First-principles data

formula  symmetry  functional  remark  alloy formation enthalpy from the P21/m parent compounds Sc3BiS6 and Sc3BiSe6 [meV/atom]
Sc3BiSe4S2  P21/m  SCAN  doubtful: it includes the strain energy of another functional's geometry  9.404